- AsCuLi2 [P-3m1, #164]: GGA-PBEsol density of states within about 0.4 eV of the Fermi level 0.079 states/eV per atom